Simulation summary

formula	symmetry	case	functional	nearest H–Co separation [Å]	nearest H–Si separation [Å]	H offset from the nearest ideal Co position [Å]	jump length of H [Å]
cubic CoSi (cobalt monosilicide)	P2₁3	Hᵢ migration, at the top of the highest barrier on the 3D diffusion pathway, 1 Co and 2 Si neighboring H	r²SCAN	1.45	1.64	1.35	1.70